Simulation summary

Np<sub>2</sub>CeK<sub>3</sub>Te<sub>6</sub> (space group C2/m); r2SCAN+rVV10; hole effective mass at 3 degrees from the crystallographic a direction 4.6 m0; effective hole mass parallel to b 11 m0; effective mass of holes at 3° to the ab-plane normal 41 m0
MnV<sub>3</sub>Ti<sub>2</sub> (space group R-3m); DFT (r2SCAN); Ti 3d partial density of states at the Fermi level per eV per Ti atom 1.04; V 3d partial density of states at the Fermi level per eV per V atom 1.11; Mn 3d partial density of states at the Fermi level per eV per Mn atom 0.34